Crystal & Case & Method & Result \\
\hline
(Mg, Si) co-doped layered hexagonal Al0.75Sc0.25N with 2.08% Mg and 2.08% Si on the cation sites, layers held flat & no applied stress, one SQS realization with cell contents Al34Sc12SiMgN48 & r2SCAN+rVV10 & ECN of Si 4.4; average bond length of Si 1.847 Å; ECN of N 4.6; average bond length of N 1.994 Å \\
zb-Al0.67Sc0.33N:Mg,Si with Mg on 4.17% and Si on 4.17% of cation sites & no applied stress, one SQS realization with cell contents Al28Sc16Si2Mg2N48 & r2SCAN+rVV10 & ECN of Si 4.0; average bond length of Si 1.786 Å; ECN of N 3.8; average bond length of N 1.944 Å \\
monoclinic (P21/c) HfO2 with Si on 6.25% of the cation sites and Sn on 6.25% of the cation sites & stress-free, one quasi-random Hf28Si2Sn2O64 cell & r2SCAN+rVV10 & ECN of Si 4.9; average bond length of Si 1.782 Å; ECN of Hf 6.4; average bond length of Hf 2.110 Å; ECN of Sn 6.3; average bond length of Sn 2.087 Å \\
antipolar orthorhombic (Pbca) Hf0.25Zr0.75O2 doped with 3.12 cat.% Si & no applied stress, one SQS realization with cell contents Zr24Hf7SiO64 & r2SCAN+rVV10 & ECN of Si 4.7; average bond length of Si 1.768 Å; ECN of Zr 6.8; average bond length of Zr 2.145 Å; ECN of Hf 6.8; average bond length of Hf 2.137 Å \\